Calculated properties

formula, case, functional, length of the defect's N-Ta bond [angstrom]
monoclinic zirconium oxide, "(N_O + Ta_Zr) complex, C1-symmetric defect at the 4-fold O site, q = 0", PBEsol at r²SCAN's lattice, 1.991